InHg₂CuS₄ in Pmn2₁, Pb_Cu, 1 in 4 | r2SCAN | substitution energy E_sub 1.0 eV
ZrS₃ in P2₁/m, Co_S (site 1 of 3), 1 in 24 | vdW-DF-C09 (remark: doubtful: it includes the strain energy of another functional's geometry) | substitution energy E_sub 2.1 eV
BaH₅O₃Br in P4/nmm, S_Br, 1 in 4 | rVV10 | substitution energy E_sub 2.8 eV
AlTa₃C₂ MAX phase, Mg_Al, 1 in 8 | HSE06 | substitution energy E_sub 1.0 eV
Ga₂Au₂Ba in P4/nmm, In_Ga (4-fold site), 1 in 16 | r²SCAN+SOC (remark: doubtful: it includes the strain energy of another functional's geometry) | substitution energy E_sub 0.0 eV
laitakarite (Bi4Se3) in R-3m, Be substituting for Bi (3-fold site), 1 in 16 | BEEF-vdW | substitution energy E_sub 2.0 eV
Ni₂MoW in P4/mmm, substitutional vanadium on the W site, 1 in 8 | PBEsol | substitution energy E_sub -0.6 eV
Cd7ZnSe5Te3 in P3m1, Br substituting for Se (site 3 of 5), 1 in 15 | HSE06 | substitution energy E_sub 0.9 eV